Computed values

Crystal; Functional; Distance to the nearest Si atom (at its lowest site) [Å]; Height above the clean surface's outermost atom (at its lowest site) [Å]; Bader charge (at its lowest site) [e]; Magnitude of its Hirshfeld spin moment (at its lowest site) [μB]
a single Pb adatom on Si(100)-(2×1), with one H on each dimer atom; r2SCAN+rVV10; 2.70; 0.54; 0.38; 0.00